Calculated properties

TlPtCa3 (Pmc21)
functional: r2SCAN meta-GGA
mass density: 6.16 g/cc
energy relative to competing phases: 111 meV atom⁻¹
E_coh per atom: 3.42 eV per atom
electronic density of states at the Fermi level N(E_F): 0.56 per eV per atom

AlAgBr4 (P-42c)
functional: r2SCAN+rVV10
mass density: 3.95 g/cc
energy relative to competing phases: -5 meV atom⁻¹
E_coh per atom: 3.12 eV per atom

ZnV3Hf2 (P63/mmc)
functional: r2SCAN meta-GGA
largest atomic magnetic moment: 1.19 μB
saturation magnetic polarisation J_s: 0.06 T
abs((N_↑ − N_↓)/(N_↑ + N_↓)) at E_F: 6 %
ferromagnetic stabilization energy relative to the lowest competing magnetic order: -10 meV per magnetic atom

YGeTaO6 (P312)
functional: GGA-PBE
average volume per atom: 12.5 Å^3/atom

CoCa2O4 (Fd-3m)
functional: r2SCAN+U
mass density: 3.66 g/cc
energy relative to competing phases: 186 meV atom⁻¹

Ni3Mn2MgSi3 (Pnma)
functional: r2SCAN meta-GGA
remark: the magnetic order is undecided
net spin moment: 0.72 μB/atom

Mo3SbTe5 (P-3m1)
functional: r2SCAN+D4
mass density: 7.45 g/cc
energy relative to competing phases: 413 meV atom⁻¹
electronic density of states at the Fermi level N(E_F): 0.56 per eV per atom

Cs3NiO2(O2)2 (C2)
functional: r2SCAN+U
theoretical smallest valence-to-conduction band separation at the same k-point: 0.59 eV

RhNiSr2O6 (I4/m), double counting: following, kelvin: 600
functional: PBEsol+DMFT at 600 K, paramagnetic
gap in the paramagnetic DMFT spectral function: 0.4 eV
largest PM-state long-lived site magnetic moment along one axis calculated with DMFT: 2.2 μB
maximum instantaneous local moment along a single axis (DMFT): 2.59 μB

GaCs2IO6 (P-3m1)
functional: r2SCAN+rVV10
mass density: 5.08 g/cc
E_coh per atom: 3.65 eV per atom

VMg2O4 (I41/amd)
functional: r2SCAN+U
average volume per atom: 10.3 Å^3/atom

BeGdSi (I41md)
functional: r2SCAN meta-GGA
elastic shear modulus: 79.2 GPa
elastic modulus: 185 GPa

CrMn3O6 (Ia-3), transition: Curie
functional: r2SCAN+U fit to orders
mean-field Curie temperature from energy mapping: 207 K
θ_CW (fit to energies of magnetic configurations): 167 K
spin-wave bandwidth (total-energy mapping method): 70 meV
spin stiffness D (fit to magnetic orderings): 17 meV Å²

Au2RbBr7 (C2)
functional: r2SCAN+rVV10
mass density: 5.27 g/cc
E_coh per atom: 2.43 eV per atom

HgBaTl2F6 (R-3)
functional: GGA-PBEsol
net spin moment: 0.00 μB/atom

MgCoSi (Pnma)
functional: r2SCAN meta-GGA
mass density: 4.50 g/cc
energy relative to competing phases: 11 meV atom⁻¹
E_coh per atom: 4.01 eV per atom
electronic density of states at the Fermi level N(E_F): 0.53 per eV per atom

GaNi3Li4Ge2 (R3m)
functional: r2SCAN meta-GGA
mass density: 5.65 g/cc
energy relative to competing phases: 32 meV atom⁻¹
E_coh per atom: 3.44 eV per atom
electronic density of states at the Fermi level N(E_F): 0.32 per eV per atom

Ce3S4 (I-43d)
functional: GGA-PBE
incompressibility: 69 GPa

ordered Mg0.5Zn0.5S (Pmc21)
functional: r2SCAN meta-GGA
average volume per atom: 21.1 Å^3/atom

AuPt3BaK (R3m)
functional: r2SCAN meta-GGA
average volume per atom: 21.1 Å^3/atom

In4Pt2Lu5 (Pbam)
functional: r2SCAN meta-GGA
enthalpy of formation: -0.90 eV per atom

U2OSe2 (Pnma)
functional: r2SCAN+rVV10
remark: the magnetic order is undecided
net spin moment: 1.20 μB/atom

Sc8Zr2Al3Si7 (Amm2)
functional: GGA-PBE
average volume per atom: 18.9 Å^3/atom

Na3Mn3Ge2Te8 (R-3m)
functional: r2SCAN meta-GGA
average volume per atom: 29.2 Å^3/atom